Calculated properties

Pt2BaGe in P63/mmc, no. 194 was studied in DFT (PBEsol), where its cell volume per atom equals 23 Å³/atom.
Cd2CuV in P4/mmm, no. 123 (on the lattice of VCuGa2) was studied in DFT-LDA, where its density of electronic states g(E) within roughly 0.2 eV on either side of the Fermi level equals 0.995 states/eV per atom, its Fermi velocity averaged over the Fermi surface equals 2.277 10⁵ m/s and its largest local spin magnetic moment μ_spin equals 0.003 μ_B.
VNbCN in C2/m (at 12 GPa) was studied in r2SCAN meta-GGA, where its density of electronic states g(E) within roughly 0.2 eV on either side of the Fermi level equals 0.350 states/eV per atom.
Within MACE-MPA-0 (machine-learned potential), EuCu2Ga2 in P4/nmm is found to have a frequency of the lowest Γ-point optical mode (negative values denote imaginary frequencies) of 36.66 cm-1.
ZrHf3C3N in Amm2, no. 38 was studied in DFT-LDA (remark: doubtful: it includes the strain energy of another functional's geometry), where its formation energy equals -1.3 eV/atom.
YOBr in P4/nmm, no. 129 (on the lattice of SbOBr) was studied in HSE06+D3, where its average nearest-neighbor distance equals 2.516 Å and its average Y-site bond length (4 nearest neighbors) equals 2.204 Å.
polydymite (Ni3S4) (at 12 GPa) was studied in LAK, where its density of electronic states g(E) within roughly 0.4 eV on either side of the Fermi level equals 0.536 states/eV per atom.
Within r2SCAN meta-GGA, Sc5C3N in P63mc, no. 186 is found to have a K0 of 125 GPa.
Within MN12-SX, PbCd2O4 in Pbam, no. 55 is found to have a calculated lowest direct band-gap energy E_dir of 1.347 eV.
Within DFT (PBEsol), ordered Sc0.6Ga0.4N in I-4m2, no. 119 is found to have a cell volume per atom of 13 Å³/atom.
U4B3C5 in Pmm2, no. 25 was studied in HSE06 hybrid DFT, where its calculated E_gap equals 0.0 eV.
Within r2SCAN meta-GGA, NbNi3 in Pmmn (-3% uniaxial strain along [100], other dimensions held) is found to have a density of electronic states g(E) within roughly 0.2 eV on either side of the Fermi level of 0.605 states/eV per atom, an energy difference ΔE with respect to the unstrained lattice of 13.99 meV/atom and a stress along the uniaxial loading direction (positive for tension) of -12.80 GPa.
Within r2SCAN meta-GGA, ZrTi6C2N5 in Cm (-1% uniaxial strain along [010]) is found to have a cell volume per atom of 10 Å³/atom.
Within r2SCAN meta-GGA, CdRuNi2C in P4/mmm (+1.5% uniaxial strain along [100]) is found to have a density of electronic states g(E) within roughly 0.2 eV on either side of the Fermi level of 0.382 states/eV per atom, an energy difference ΔE with respect to the unstrained lattice of 1.985 meV/atom and a stress along the uniaxial loading direction (positive for tension) of 3.431 GPa.
Within HSE06 hybrid DFT, Al5GaInP7 in R3m, no. 160 is found to have a calculated lowest direct band-gap energy E_dir of 2.348 eV and a hole conductivity effective mass (directional harmonic mean) of 0.392 m_e.
SnZrTiS6 in R3, no. 146 was studied in BEEF-vdW, where its cell volume per atom equals 24 Å³/atom.